Calculated properties

Crystal	Symmetry	Functional	Band gap E_g including spin-orbit coupling (r2SCAN) [eV]	observed
Bi2InNbO7	Imma, orthorhombic	r2SCAN + SOC	2.03	Bi2InNbO7 (Fd-3m): optical gap 2.7 eV (powder, diffuse reflectance)